{"compound": "TaNbO5", "space_group": "Cm, monoclinic", "system": "+4.5% shear strain between [001] and [010]", "method": "r2SCAN0", "calculated VBM–CBM gap [eV]": 5.45}